Simulation summary

DFT-r2SCAN gives an O atom (bonded to 1 In, 1 Ga and 1 Zn; to 2 In, 1 Ga and 1 Zn without the defect; 3.42 Å from the defect) at an O vacancy holding one H (charge -1; as H on metal; the missing O was bonded to 1 In, 1 Ga and 1 Zn; nearest metals In at 2.2 Å, In at 2.6 Å, Ga at 3.3 Å, Zn at 3.6 Å and Ga at 3.8 Å) in amorphous InGaZnO_x (In/Ga/Zn molar ratio 2/1/1) (remark: such values missed their lab check; a learned potential made the glass; it may ionize in a larger cell; metals trap two of the electrons, and in HSE06 such forms are almost never as stable as charge +1; includes a lasting rearrangement of the glass) a NQCC C_Q for ¹⁷O of 3.38 MHz and an EFG tensor asymmetry of 0.28.